Computed values

Task: estimate the r2SCAN+rVV10 result for the (010) surface of γ-S3O9 (space group Pna21).
Answer: γ_surf 0.1 J/m^2

Q: What does r2SCAN give for CoGa2Zr6 (space group P-62m)?
A: The density is 6.94 g/cm^3, the energy above the convex hull of competing phases is 13 meV/atom, the cohesion energy is 5.35 eV atom⁻¹ and the N(E_F) is 0.92 per eV per atom.

Task: estimate the r2SCAN result for the (010) surface of Ag2HgGeTeS3 (space group Cm).
Answer: γ_surf 0.3 J/m^2

Q: What does r2SCAN give for MnNi2 (space group I4_1/amd)?
A: The incompressibility is 174 GPa.

Q: What does phonons alone in r2SCAN, at 300 K give for N3ScTi2 (space group Immm)?
A: The electron MFP at 300 K from r²SCAN is 4.9 nm.

Task: estimate the r2SCAN result for Al3CuEr3Si2 (space group P-62m).
Answer: heat of formation -0.7 eV atom⁻¹

Task: estimate the HSE06 result for GeHfO5Sr (space group C2/c).
Answer: calculated electronic band gap 5.5 eV

Q: What does full matrix elements in PBEsol, on HSE06's bands give for 3R-zirconium dichloride?
A: The electron mobility μ_e (full matrix elements) is 97 cm2/V·s.